Computed values

* Pt(111)/w-Al$_{0.67}$Sc$_{0.33}$N(0001)/Pt(111) capacitor in short circuit, 8 cation planes thick, ordered alloy with zigzag chains of the rarer cation, fcc Pt strained to fit the film, abrupt single-domain model, polarized from bottom to top, with one N vacancy in the layer of cation plane 4 from the bottom, one per 55 Å², neutral cell: r²SCAN+rVV10 (remark: not checked against measurements) vacancy formation energy (relative to N2 at 0 K, uncorrected) 4.09 eV, number of electrons that the defect gives the bottom electrode's own atoms (Bader) 0.18, number of electrons that the defect gives the top electrode's own atoms (Bader) 0.14